Measurements on ReO3 (Pm-3m) find a density of 7.4 g/cm³. At the r2SCAN level, rhenium trioxide [#182] shows a volumetric mass density of 8.61 g/cm3, a decomposition energy (negative if stable) of 80 meV/atom, a cohesive energy of 5.70 eV/atom and a total DOS at the Fermi energy of 0.19 per eV per atom.
Measurements on K2O (Fm-3m) find a formation enthalpy of -361.5 kJ/mol (298 K). According to r2SCAN+rVV10, potassium monoxide [#189] has a formation enthalpy of -1.18 eV/atom.
At the r2SCAN+rVV10 level, Nb$_{3}$P$_{2}$Te$_{2}$ [#166] shows a free-carrier plasma frequency along the direction where it is highest of 3.67 eV and a largest minus smallest principal plasma frequency of 2.40 eV.
In experiments on Mg3As2 (cubic, Ia-3), the band gap is 2.6 eV. According to HSE06, trigonal magnesium arsenide has a calculated VBM–CBM gap of 1.53 eV.
According to PBE, LuInGa$_{2}$ [#123] has a formation enthalpy of -0.39 eV/atom.
According to r2SCAN, for the best-conducting or the mean polarisation, Y$_{3}$ZnC [#63] (remark: above a zero of ε1 at 1.63 eV that is too damped to count) has a lowest plasmon resonance energy (max-conductivity or avg. polarization) of 12.64 eV.
When In2Te3 (F-43m) is measured, the electron mass is 0.7 m_e (300 K). When In2Te3 (α, cubic, F-43m) is measured, the hole mass is 1.1 m_e. According to r2SCAN+rVV10, diindium tritelluride [#59] has an electron density-of-states effective mass of 0.26 m_e, a minimum directional electron effective mass of 0.16 m_e, a heaviest principal electron mass of 0.48 m_e, a vertical energy gap from the conduction band edge to the next band up of 0.35 eV, a hole DOS mass of 1.14 m_e and a hole effective mass in the lightest direction of 0.24 m_e.
At the r2SCAN+rVV10, from the Fermi surface level, Ni6HgIn5 [Pmm2] shows a direction-averaged plasma frequency of 4.70 eV.
At the LDA level, SrGa [#221] shows a formation enthalpy of -0.39 eV/atom.
According to HSE06, K$_{2}$TiO$_{2}$S [#15] (remark: without LO-TO splitting) has a highest phonon wavenumber at q = 0 (without LO–TO splitting) of 713 cm-1.
At the r2SCAN level, lithium strontium germanate [#31] shows a modulus of elasticity in shear of 39.3 GPa and an elastic modulus (E) of 102 GPa.
At the r2SCAN+rVV10 level, CaSn$_{3}$S$_{4}$ [#36] shows a formation enthalpy of -0.97 eV/atom.
At the r2SCAN level, LiOsO$_{2}$Cl$_{2}$ [#119] shows an average volume per atom of 17.5 Å³ per atom.
At the r2SCAN level, SrPdIn [#62] shows a solar absorption efficiency of a flat surface of 40 %, a plasmonic quality factor −ε$_{1}$/ε$_{2}$ at 633 nm of 0.27, a reflectivity R(λ = 633 nm) of 52 % and a T$_{vis}$ (daylight, 10 nm thick film) of 32 %.
At the r2SCAN+rVV10 level, Ba2H2Te [I4/mmm] shows a formation enthalpy of -1.25 eV/atom.
According to a calculation of effective masses (r2SCAN on HSE06's structure, without spin-orbit coupling), cadmium tellurate [#13] has a hole effective mass in the lightest direction of 1.81 m_e, a largest principal effective mass of holes of 2.96 m_e, a splitting between the top two valence bands at the VBM of 0.49 eV, a minimum energy separation to the next conduction band for states near the CBM of 3.35 eV and a minimum VB1–VB2 splitting over states near the VBM of 0.29 eV.